DFT results

DFT (LDA) run on a CuInP2S6-type monolayer of CuGaP2S6, relaxed from a polar start, dipole pointing up (remark: not checked against measurements; another form is lower than the polar one) finished: lattice parameter = 5.881 Å, thickness between the outermost atomic planes = 3.22 Å, OOP 2D polarization (positive when pointing up) = 3.85 pC/m, change in electrostatic potential from the vacuum below to the vacuum above = 0.434 V
optB86b-vdW run on 6-layer stack of BN in Ab Bc Ab Ca Ab Bc stacking, stacking written from the bottom layer up, anion sites capitalized (remark: not checked against measurements) finished: lattice constant (fixed at the monolayer value) = 2.510 Å, dipole potential step (upper vacuum relative to lower vacuum) = 138.8 mV, OOP 2D polarization (positive when pointing up) = 1.229 pC/m
r2SCAN+rVV10 run on a bilayer of GaSe-type Ga2SSe (Se-Ga-Ga-S from the bottom) on GaSe-type Ga2SSe (S-Ga-Ga-Se from the bottom) sliding from AbbA BccB to AbbA CaaC stacking, sites lettered from the bottom, anions in capitals (remark: not checked against measurements) finished: lattice constant (fixed at the monolayer value) = 3.664 Å, magnitude of the electrostatic potential step across a lone GaSe-type Ga2SSe layer on this lattice = 0.216 V, change in the electrostatic potential step (top vacuum minus bottom vacuum) = 34.1 mV, switchable 2D polarization (half the absolute change in out-of-plane dipole moment per unit area) = 0.151 pC/m, binding energy per area between adjacent layers = 15.12 meV Å⁻², interlayer slip barrier = 12.19 meV per unit cell
optB86b-vdW run on SnSSe-on-ZrS₂ bilayer, with the SnSSe layer ordered S-Sn-Se upward, going from AbC AbC to AbC BcA stacking by sliding, stacking sequence read from the bottom up, capital letters denote anions, lattice-matched by strain (remark: not checked against measurements) finished: lattice parameter = 3.700 Å, change in the electrostatic potential step (top vacuum minus bottom vacuum) = -9.3 mV, switchable 2D polarization (half the absolute change in out-of-plane dipole moment per unit area) = 0.041 pC/m
rev-vdW-DF2 run on antiparallel bilayer CdI₂-type CaBr₂, sliding AbC AcB → AbC BaC, stacking written from the bottom layer up, anion sites capitalized (remark: not checked against measurements) finished: lattice constant (fixed at the monolayer value) = 4.216 Å, change in the electrostatic potential step (top vacuum minus bottom vacuum) = 68.6 mV, switchable 2D polarization (half the absolute change in out-of-plane dipole moment per unit area) = 0.304 pC/m, monolayer C11^2D = 23.0 N/m, monolayer C12^2D = 4.4 N/m
DFT (LDA) run on 4-layer GaSe slab in the AbbA/CaaC/AbbA/BaaB stacking order, stacking written from the bottom layer up, anion sites capitalized (remark: not checked against measurements) finished: lattice constant (fixed at the monolayer value) = 3.706 Å, dipole potential step (upper vacuum relative to lower vacuum) = -0.3 mV, OOP 2D polarization (positive when pointing up) = -0.003 pC/m
optB86b-vdW run on a bilayer of WSiGeN4 (N-Si-N-W-N-Ge-N from the bottom) on WSi2N4 sliding from AbBcBbA BcCaCcB to AbBcBbA CaAbAaC stacking, sites lettered from the bottom, anions in capitals, strained to a common lattice (remark: not checked against measurements) finished: lattice parameter = 2.932 Å, change in the electrostatic potential step (top vacuum minus bottom vacuum) = -306.7 mV, switchable 2D polarization (half the absolute change in out-of-plane dipole moment per unit area) = 1.358 pC/m, peak interlayer shear stress (out of AbBcBbA BcCaCcB stacking) = 503 MPa
optB86b-vdW run on a parallel bilayer of WSi2N4 sliding from AbBcBbA BcCaCcB to AbBcBbA CaAbAaC stacking, at -4% biaxial strain, sites lettered from the bottom, anions in capitals (remark: not checked against measurements) finished: in-plane lattice parameter a constrained to the monolayer value with the stated strain applied = 2.792 Å, change in the electrostatic potential step (top vacuum minus bottom vacuum) = -175.3 mV, switchable 2D polarization (half the absolute change in out-of-plane dipole moment per unit area) = 0.776 pC/m, τ_max for interlayer sliding = 392 MPa, monolayer C11^2D = 703.8 N/m, monolayer C12^2D = 235.2 N/m
DFT (LDA) run on bilayer of BiTeCl (Te-Bi-Cl from the bottom) on BiTeCl (Cl-Bi-Te from the bottom) sliding from AcB CbA to AcB AcB stacking, stacking written from the bottom layer up, anion sites capitalized (remark: not checked against measurements) finished: lattice constant (fixed at the monolayer value) = 4.183 Å, sliding barrier (out of AcB AcB stacking) = 45.11 meV per unit cell, sliding barrier per area (out of AcB AcB stacking) = 2.977 meV/Å², sliding barrier (out of AcB CbA stacking) = 14.78 meV per unit cell, peak interlayer shear stress (out of AcB AcB stacking) = 600 MPa
rev-vdW-DF2 run on 5-layer stack of H-MoTe2 in AbA BcB CaC BcB CaC stacking, stacking written from the bottom layer up, anion sites capitalized (remark: not checked against measurements) finished: lattice constant (fixed at the monolayer value) = 3.523 Å, dipole potential step (upper vacuum relative to lower vacuum) = -117.1 mV, OOP 2D polarization (positive when pointing up) = -1.037 pC/m
rev-vdW-DF2 run on a bilayer of WSSe (Se-W-S from the bottom) on WSSe (S-W-Se from the bottom) sliding from AbA BcB to AbA CaC stacking, under a vertical pressure of 4 GPa, sites lettered from the bottom, anions in capitals (remark: not checked against measurements) finished: lattice constant (fixed at the monolayer value) = 3.234 Å, change in the electrostatic potential step (top vacuum minus bottom vacuum) = 160.1 mV, switchable 2D polarization (half the absolute change in out-of-plane dipole moment per unit area) = 0.709 pC/m, monolayer C11^2D = 137.3 N/m, monolayer C12^2D = 26.4 N/m
optB86b-vdW run on bilayer of α-In₂Se₃-type Al₂Te₃ (fourfold side down) on α-In₂Se₃-type Al₂Te₃ (fourfold side up) sliding from AcBbA BcCaB to AcBbA CaAbC stacking, stacking written from the bottom layer up, anion sites capitalized (remark: not checked against measurements) finished: lattice constant (fixed at the monolayer value) = 4.090 Å, change in the electrostatic potential step (top vacuum minus bottom vacuum) = 36.3 mV, switchable 2D polarization (half the absolute change in out-of-plane dipole moment per unit area) = 0.161 pC/m, monolayer C11^2D = 77.4 N/m, monolayer C12^2D = 26.6 N/m
DFT (LDA) run on bilayer of MoSSe (S-Mo-Se from the bottom) on MoSSe (Se-Mo-S from the bottom) sliding from AbA BcB to AbA CaC stacking, out-of-plane pressure of 1 GPa, stacking labeled bottom to top, anions in uppercase (remark: not checked against measurements) finished: lattice constant (fixed at the monolayer value) = 3.182 Å, change in the electrostatic potential step (top vacuum minus bottom vacuum) = 237.3 mV, switchable 2D polarization (half the absolute change in out-of-plane dipole moment per unit area) = 1.051 pC/m, interlayer slip barrier = 28.69 meV per unit cell, area-normalised energy barrier to interlayer sliding = 3.273 meV Å⁻², τ_max for interlayer sliding = 906 MPa
DFT (LDA) run on a parallel bilayer of H-WTe2 on GaS sliding from AbbA BcB to AbbA CaC stacking, sites lettered from the bottom, anions in capitals, strained to a common lattice (remark: not checked against measurements) finished: lattice parameter = 3.503 Å, change in the electrostatic potential step (top vacuum minus bottom vacuum) = 82.6 mV, switchable 2D polarization (half the absolute change in out-of-plane dipole moment per unit area) = 0.366 pC/m, interlayer sliding barrier out of the AbbA CaC stacking = 27.19 meV per unit cell, sliding barrier per area (out of AbbA CaC stacking) = 2.558 meV/Å², sliding barrier (out of AbbA BcB stacking) = 8.29 meV per unit cell
rev-vdW-DF2 run on PtSe₂-supported PtSSe layer (Se-Pt-S bottom to top) under the AbC AcB → AbC BaC sliding transition, stacking sequence read from the bottom up, capital letters denote anions, lattice-matched by strain (remark: not checked against measurements) finished: lattice parameter = 3.669 Å, change in the electrostatic potential step (top vacuum minus bottom vacuum) = -171.0 mV, switchable 2D polarization (half the absolute change in out-of-plane dipole moment per unit area) = 0.757 pC/m
DFT (LDA) run on bilayer of H-MoSTe (S-Mo-Te from the bottom) sliding from AbA BcB to AbA CaC stacking, stacking written from the bottom layer up, anion sites capitalized (remark: not checked against measurements) finished: lattice constant (fixed at the monolayer value) = 3.292 Å
optB86b-vdW run on bilayer of GaSe-type GaInSe2 (Se-Ga-In-Se from the bottom) on ZrSe2 sliding from AbC AbbA to AbC BccB stacking, stacking sequence read from the bottom up, capital letters denote anions, lattice-matched by strain (remark: not checked against measurements) finished: lattice parameter = 3.826 Å, change in the electrostatic potential step (top vacuum minus bottom vacuum) = -34.2 mV, switchable 2D polarization (half the absolute change in out-of-plane dipole moment per unit area) = 0.151 pC/m
DFT-PBEsol run on a CuInP2S6-type monolayer of AgLaP2S6, relaxed from a polar start, dipole pointing down (remark: not checked against measurements) finished: lattice parameter = 6.322 Å, thickness between the outermost atomic planes = 3.33 Å, OOP 2D polarization (positive when pointing up) = -2.54 pC/m, change in electrostatic potential from the vacuum below to the vacuum above = -0.287 V
rev-vdW-DF2 run on antiparallel bilayer of H-WTe2 on HfS2 sliding from AbC AcA to AbC BaB stacking, stacking sequence read from the bottom up, capital letters denote anions, lattice-matched by strain (remark: not checked against measurements) finished: lattice parameter = 3.572 Å
optB86b-vdW run on bilayer of WSiGeN4 (N-Si-N-W-N-Ge-N from the bottom) on WSiGeN4 (N-Ge-N-W-N-Si-N from the bottom) sliding from AbBcBbA BcCaCcB to AbBcBbA CaAbAaC stacking, stacking written from the bottom layer up, anion sites capitalized (remark: not checked against measurements) finished: lattice constant (fixed at the monolayer value) = 2.957 Å, change in the electrostatic potential step (top vacuum minus bottom vacuum) = -341.1 mV, switchable 2D polarization (half the absolute change in out-of-plane dipole moment per unit area) = 1.510 pC/m, τ_max for interlayer sliding = 527 MPa, monolayer C11^2D = 508.2 N/m, monolayer C12^2D = 147.5 N/m
rev-vdW-DF2 run on antiparallel bilayer of H-WTe2 sliding from AbA BaB to AbA CbC stacking, stacking written from the bottom layer up, anion sites capitalized (remark: not checked against measurements) finished: lattice constant (fixed at the monolayer value) = 3.531 Å
optB86b-vdW run on 6-layer WS₂ stacked AbA CaC AbA CaC AbA BcB from the bottom up, stacking written from the bottom layer up, anion sites capitalized (remark: not checked against measurements) finished: lattice constant (fixed at the monolayer value) = 3.168 Å, dipole potential step (upper vacuum relative to lower vacuum) = -57.7 mV, OOP 2D polarization (positive when pointing up) = -0.511 pC/m
rev-vdW-DF2 run on bilayer of α-In2Se3-type In2Te3 (fourfold side down) sliding from AbBcA BcCaB to AbBcA CaAbC stacking, stacking written from the bottom layer up, anion sites capitalized (remark: not checked against measurements; a layer's own planes slip at some shifts, so it may keep its form only by symmetry) finished: lattice constant (fixed at the monolayer value) = 4.347 Å
DFT (LDA) run on a bilayer of boron phosphide on WSSe (Se-W-S from the bottom) sliding from AbA Bc to AbA Ca stacking, sites lettered from the bottom, anions in capitals, strained to a common lattice (remark: not checked against measurements) finished: lattice parameter = 3.186 Å
r2SCAN+rVV10 run on 6-layer WSe₂ stacked as AbA BcB CaC AbA BcB AbA (anion sites upper case, cation sites lower case), stacking written from the bottom layer up, anion sites capitalized finished: lattice constant (fixed at the monolayer value) = 3.303 Å, dipole potential step (upper vacuum relative to lower vacuum) = -146.8 mV, OOP 2D polarization (positive when pointing up) = -1.3 pC/m
DFT (LDA) run on bilayer of GaSe-type GaInS2 (S-Ga-In-S from the bottom) on ZrS2 sliding from AbC AbbA to AbC BccB stacking, stacking sequence read from the bottom up, capital letters denote anions, lattice-matched by strain (remark: not checked against measurements) finished: lattice parameter = 3.634 Å, change in the electrostatic potential step (top vacuum minus bottom vacuum) = 2.6 mV, switchable 2D polarization (half the absolute change in out-of-plane dipole moment per unit area) = 0.011 pC/m, sliding barrier per unit cell out of AbC AbbA stacking = 29.50 meV per unit cell, area-normalised sliding barrier out of AbC AbbA stacking = 2.580 meV Å⁻², activation energy for interlayer sliding from AbC BccB stacking = 5.17 meV per unit cell
DFT (LDA) run on an α-In2Se3-type monolayer of Al2S2Se (S-Al-Se-Al-S from the bottom), relaxed from a polar start, fourfold metal below and sixfold above (remark: not checked against measurements; another form is lower than the polar one) finished: lattice parameter = 3.577 Å, thickness between the outermost atomic planes = 5.99 Å, middle-anion height above the mean metal plane = 0.345 Å, OOP 2D polarization (positive when pointing up) = -17.75 pC/m, change in electrostatic potential from the vacuum below to the vacuum above = -2.005 V